DFT results

Compound & Space group & Theory & Remark & Mixing enthalpy with respect to I-42d GeSe2 and I-42d GeS2 [meV/atom] \\
\hline
Ge2Se3S & C2 & PW91 & doubtful: it includes the strain energy of another functional's geometry & 2.179 \\